Calculated properties

Formula	Symmetry	System	Method	Result	observed
2H-CuAlO2	P63/mmc	-	DFT-PBEsol	lowest optical phonon at the zone centre (negative if imaginary) 74.59 cm⁻¹; mean lattice thermal conductivity at 300 K 61.37 W/(m K); lattice thermal conductivity across the c axis at 300 K 53.74 W/(m K); lattice thermal conductivity along the c axis at 300 K 76.63 W/(m K); mean lattice thermal conductivity at 300 K with a single isotope of each element 62.25 W/(m K)	CuAlO2 (delafossite, R-3m): thermal conductivity = 3.5 W/(m K) (298 K, bulk material), thermal conductivity = 3.5 W/(m K) (298 K)
Rh3Ti	Pm-3m	uniaxial strain ∥ [111]: -3%	HSE03	lowest optical phonon at the zone centre (negative if imaginary) 162.0 cm⁻¹	-
ZnNaAsO4	I-4	uniaxial strain ∥ [100]: +1%	DFT-PBEsol	lowest optical phonon at the zone centre (negative if imaginary) 108.1 cm⁻¹; mean electronic relative permittivity 2.959; long-wavelength refractive index (mean over directions) 1.720	-
Nb3TaCN3	P4mm	-	DFT-PBEsol	lowest optical phonon at the zone centre (negative if imaginary) 93.49 cm⁻¹	-